## CaAuBi2 [I4/mmm], (100) surface, 11.7 Å film
N12 results
workfunction: 3.5 eV